Calculated properties

Calculations on a neutral sulfur vacancy (next to 2 Mn and 1 Ti) in a sheet of Mn₂S₆Ti (vs. pure elements, 27 atoms/cell) with DFT (PBEsol) yield an E_f of 1.60 eV.
With DFT (PBEsol), we obtain for cubic InNi₄Pd (F4̄3m, #216) a Poisson's ratio (Voigt–Reuss–Hill average) of 0.339.
Calculations on a bismuth atom occupying a zirconium lattice site in tetragonal BaZrO₃ (barium zirconium oxide) (I4/mcm, #140) (substituted fraction x = 1/8) with r2SCAN+rVV10 (remark: doubtful: the moment doesn't fit the electron count, so bands are partly filled on this k-mesh) yield a total spin magnetic moment of the cell of 0.778 μB and a maximum local spin moment of 0.140 μB.
Calculations on Ga substituting for Zn (next to 4 S) in Mg2Zn2S3Se (R3m) (1 in 8) with DFT (r2SCAN) yield a ΔE_sub of 1.66 eV.
Calculations on Ag8Sn3 (C2/m) with optB88-vdW (remark: doubtful: it includes the strain energy of another functional's geometry) yield an E_f of 0.10 eV per atom.
Calculations on monoclinic AgCa₅ (C2/m, #12) with HISS yield a DOS within ~0.4 eV of EF of 0.784 states/eV per atom.
Calculations on Li substituting for Co (site 3 of 3) in Co3TeO6 (R3) (1 in 12) with DFT (PBEsol) (remark: not the ground state) yield a DOS within ~0.4 eV of EF of 0.827 states/eV per atom.
Calculations on tetragonal CaGe₂Pt₄(001) surface (P4₂/mnm, #136) (film 9.8 angstroms in thickness) with r2SCAN+SOC yield a work function Φ of 4.48 eV.
Calculations on the (110) surface of Ta4Ru (I4/m) (15.3 Å film) with MGGAC yield a work function Φ of 4.12 eV.
With EAM (force field), we obtain for tetragonal AgAl₄Cu₂ (I4mm, #107) a softest optical mode frequency at q = 0 (negative if unstable) of 60.74 cm-1.
With DFT (r2SCAN), we obtain for trigonal Br₆CrCs₂Li(101̄0) surface (P3̄m1, #164) (film 6.4 angstroms in thickness) an average nearest-neighbor distance ⟨dNN⟩ of 2.758 Å, an extent of the slab's atomic coordinates along the surface normal of 4.021 Å and a min. internuclear distance of 2.518 Å.
Calculations on a molybdenum atom occupying a titanium lattice site (site 2 of 3) in rhombohedral C₂TaTi (R3̄m, #166) (25% Mo substitution) with SOGGA yield a DOS within ~0.4 eV of EF of 0.330 states/eV per atom.
With DFT (PBEsol), we obtain for Bi2SbTe (R-3m) a DOS within ~0.2 eV of EF of 0.655 states/eV per atom and an average Fermi velocity of 10.01 10⁵ m/s.
With SG4, we obtain for cubic BeC₂Mg₃ (Pn3̄m, #224) (remark: doubtful) a mean clamped-ion dielectric constant of 9.050 and a zero-frequency electronic refractive index (directional average) of 3.008.
Calculations on a neutral titanium vacancy in tetragonal Mn₃NbTi₂ (P4/mmm, #123) (vs. pure elements, 24 atoms/cell) with r2SCAN+rVV10 (remark: doubtful) yield an E_f of 3.67 eV.
With hybrid DFT (HSE06), we obtain for a germanium atom occupying a gallium lattice site in orthorhombic Al₂GaN₄Sc (Cmmm, #65) (substituted fraction x = 1/4) a theoretical maximum gap around the Fermi energy of 2.929 eV and a theoretical energy gap between occupied and unoccupied states of 0.000 eV.